Computed values

## cryolite-type CuNa3F6
r²SCAN+U+rVV10 results
remark: the magnetic order is undecided
largest atomic moment: 1.24 μB
magnetisation: 0.20 T
lead of parallel spins over the best other order: 0.0 meV per magnetic atom

## hexagonal Co4Nb2P3 [P-62m]
r²SCAN results
shear modulus: 124 GPa
Young's modulus: 317 GPa